Compound & Symmetry & Case & Theory & Remark & Result \\
\hline
monoclinic zirconia & - & Ti_Zr-F_O complex, charge 0, spin 1/2, on the O site with 3 Zr at a mean 2.09 Å, about C1 symmetry, nucleus: O with 3 Zr at 2.15 to 2.27 Å and 1 Ti at 2.16 Å, 2.16 Å from the atom with the most spin & DD-PBE0 on HSE06 geometries & - & isotropic hyperfine interaction with the oxygen-17 nucleus 2.20 MHz; anisotropic ¹⁷O hyperfine coupling constant b (A∥ = a + 2b) -1.59 MHz; nuclear quadrupole coupling constant of ¹⁷O -0.85 MHz; Voronoi spin population of the atom 0.009 electrons \\
monoclinic hafnium oxide & #14 & Te_O defect, charge +1, spin 1/2, on the O site with 3 Hf at a mean 2.08 Å, about C1 symmetry, nucleus: O with 3 Hf at 2.09 to 2.34 Å, 2.43 Å from the atom with the most spin & DD-PBE0 on HSE06 geometries & this charge is never the stable one & isotropic hyperfine interaction with the oxygen-17 nucleus -49.4 MHz; anisotropic ¹⁷O hyperfine coupling constant b (A∥ = a + 2b) -22.4 MHz; nuclear quadrupole coupling constant of ¹⁷O 1.69 MHz; Voronoi spin population of the atom 0.138 electrons \\
sapphire (alumina) & - & H_i-Y_Al complex, charge 0, spin 1/2, about C1 symmetry, nucleus: O with 4 Al at 1.85 to 1.98 Å and 1 H at 2.06 Å, 2.06 Å from the atom with the most spin & DD-PBE0 on HSE06 geometries & this charge is never the stable one & isotropic hyperfine interaction with the oxygen-17 nucleus -39.2 MHz; anisotropic ¹⁷O hyperfine coupling constant b (A∥ = a + 2b) -8.96 MHz; nuclear quadrupole coupling constant of ¹⁷O 2.27 MHz; Voronoi spin population of the atom 0.048 electrons \\
zircon (ZrSiO4) & - & N_O-Al_Si complex, charge +3, spin 1/2, about C1 symmetry, nucleus: O with 1 Si at 1.63 Å and 2 Zr at 2.12 to 2.34 Å, 2.86 Å from the atom with the most spin & PBEsol on HSE06 geometries & - & isotropic hyperfine interaction with the oxygen-17 nucleus -4.33 MHz; anisotropic ¹⁷O hyperfine coupling constant b (A∥ = a + 2b) -2.05 MHz; nuclear quadrupole coupling constant of ¹⁷O -2.68 MHz; Voronoi spin population of the atom 0.013 electrons \\
bixbyite In2O3 & Ia-3 & Al on In's site next to N on O's site, charge +2, spin 1/2, on the In site with 6 O at a mean 2.19 Å, about C1 symmetry, nucleus: O with 1 Al at 1.96 Å and 3 In at 2.17 to 2.22 Å, 2.82 Å from the atom with the most spin & PBEsol on HSE06 geometries & - & isotropic hyperfine interaction with the oxygen-17 nucleus -9.13 MHz; anisotropic ¹⁷O hyperfine coupling constant b (A∥ = a + 2b) -4.66 MHz; nuclear quadrupole coupling constant of ¹⁷O -1.15 MHz; Voronoi spin population of the atom 0.029 electrons \\
rutile germanium dioxide & #136 & Ir_Ge defect, charge 0, spin 1/2, about D2h symmetry, nucleus: O with 2 Ge at 1.88 Å and 1 Ir at 1.94 Å, 1.94 Å from the atom with the most spin, mean of 2 alike & r²SCAN on HSE06 geometries & in a test radical the isotropic part was over 25% off the all-electron value & isotropic hyperfine interaction with the oxygen-17 nucleus -12.0 MHz; anisotropic ¹⁷O hyperfine coupling constant b (A∥ = a + 2b) -15.3 MHz \\
β-Ga2O3 & C2/m & C on O's site, charge -1, spin 1/2, on the O site with 3 Ga at a mean 1.87 Å, about Cs symmetry, nucleus: O with 3 Ga at 1.84 to 1.95 Å, 2.77 Å from the atom with the most spin & HSE06 hybrid DFT & - & isotropic hyperfine interaction with the oxygen-17 nucleus -31.0 MHz; anisotropic ¹⁷O hyperfine coupling constant b (A∥ = a + 2b) -6.78 MHz; nuclear quadrupole coupling constant of ¹⁷O 6.58 MHz; asymmetry of the EFG tensor 0.06; Voronoi spin population of the atom 0.047 electrons; net s-electron spin within the atom's projector augmented-wave sphere 0.004 electrons \\
alpha-quartz SiO2 & P3221 & Al on Si's site next to interstitial Li, charge -1, spin 1/2, about C1 symmetry, nucleus: O with 2 Si at 1.60 to 1.67 Å, 1.67 Å from the atom with the most spin & DD-PBE0 on HSE06 geometries & this charge is never the stable one & isotropic hyperfine interaction with the oxygen-17 nucleus -100 MHz; anisotropic ¹⁷O hyperfine coupling constant b (A∥ = a + 2b) -15.0 MHz; nuclear quadrupole coupling constant of ¹⁷O -5.03 MHz; Voronoi spin population of the atom 0.113 electrons \\
C-type yttrium oxide & - & H_i-F_O complex, charge -1, spin 1/2, about C1 symmetry, nucleus: O with 4 Y at 2.22 to 2.30 Å, 4.05 Å from the atom with the most spin & HSE06 hybrid DFT & - & isotropic hyperfine interaction with the oxygen-17 nucleus -14.9 MHz; anisotropic ¹⁷O hyperfine coupling constant b (A∥ = a + 2b) -3.47 MHz; Voronoi spin population of the atom 0.064 electrons; net s-electron spin within the atom's projector augmented-wave sphere 0.002 electrons; p contribution to the site's PAW-sphere spin magnetisation 0.013 electrons \\
HZO & #7 & V_O-Sc_Hf complex, polar orthorhombic phase, Hf and Zr in alternate (001) planes, charge 0, spin 1/2, on the O site with 2 Hf and 1 Zr at a mean 2.11 Å, about C1 symmetry, nucleus: O with 1 Hf at 2.03 Å, 1 Zr at 2.13 Å and 1 Sc at 2.14 Å, 3.15 Å from the atom with the most spin & HSE06 hybrid DFT & - & isotropic hyperfine interaction with the oxygen-17 nucleus -12.2 MHz; anisotropic ¹⁷O hyperfine coupling constant b (A∥ = a + 2b) -2.81 MHz; nuclear quadrupole coupling constant of ¹⁷O 0.88 MHz; asymmetry of the EFG tensor 0.86; Voronoi spin population of the atom 0.041 electrons; net s-electron spin within the atom's projector augmented-wave sphere 0.001 electrons \\
wurtzite ZnO & P63mc & Cu on Zn's site next to a vacancy of O, charge 0, spin 1/2, about Cs symmetry, nucleus: O with 1 Cu at 1.95 Å and 3 Zn at 1.97 to 2.00 Å, 1.95 Å from the atom with the most spin, mean of 2 alike & PBEsol on HSE06 geometries & this charge is never the stable one; not a gapped ground state in this method & isotropic hyperfine interaction with the oxygen-17 nucleus -8.23 MHz; anisotropic ¹⁷O hyperfine coupling constant b (A∥ = a + 2b) -8.10 MHz; nuclear quadrupole coupling constant of ¹⁷O -1.03 MHz; Voronoi spin population of the atom 0.061 electrons \\
HfSiO4 & I41/amd & Y on Hf's site next to a vacancy of O, charge 0, spin 1/2, about Cs symmetry, nucleus: O with 1 Si at 1.63 Å and 2 Hf at 2.11 to 2.31 Å, 3.29 Å from the atom with the most spin, mean of 2 alike & DD-PBE0 on HSE06 geometries & this charge is never the stable one & isotropic hyperfine interaction with the oxygen-17 nucleus -3.96 MHz; anisotropic ¹⁷O hyperfine coupling constant b (A∥ = a + 2b) -1.67 MHz; Voronoi spin population of the atom 0.019 electrons \\
magnesium oxide & - & Ni_Mg defect, charge -1, spin 1/2, about D2h symmetry, nucleus: O with 5 Mg at 1.98 to 2.08 Å and 1 Ni at 2.26 Å, 2.26 Å from the atom with the most spin, mean of 2 alike & HSE06 hybrid DFT & - & isotropic hyperfine interaction with the oxygen-17 nucleus -3.85 MHz; anisotropic ¹⁷O hyperfine coupling constant b (A∥ = a + 2b) -1.85 MHz; nuclear quadrupole coupling constant of ¹⁷O -0.05 MHz; Voronoi spin population of the atom 0.002 electrons; p contribution to the site's PAW-sphere spin magnetisation 0.004 electrons \\
hexagonal lanthanum oxide & #164 & Ge_La-Ge_La complex, charge +1, spin 1/2, about C1 symmetry, nucleus: O with 1 Ge at 1.79 Å and 2 La at 2.44 to 2.45 Å, 2.74 Å from the atom with the most spin & r²SCAN on HSE06 geometries & this charge is never the stable one; in a test radical the isotropic part was over 25% off the all-electron value & isotropic hyperfine interaction with the oxygen-17 nucleus -46.0 MHz; anisotropic ¹⁷O hyperfine coupling constant b (A∥ = a + 2b) -7.13 MHz \\
rutile tin dioxide & - & C_O defect, charge +3, spin 1/2, about C1 symmetry, nucleus: O with 1 C at 1.37 Å and 2 Sn at 2.12 to 2.17 Å, 1.37 Å from the atom with the most spin & PBEsol on HSE06 geometries & this charge is never the stable one; a lower, rearranged state exists & isotropic hyperfine interaction with the oxygen-17 nucleus -8.34 MHz; anisotropic ¹⁷O hyperfine coupling constant b (A∥ = a + 2b) -26.6 MHz; nuclear quadrupole coupling constant of ¹⁷O -6.45 MHz; Voronoi spin population of the atom 0.154 electrons \\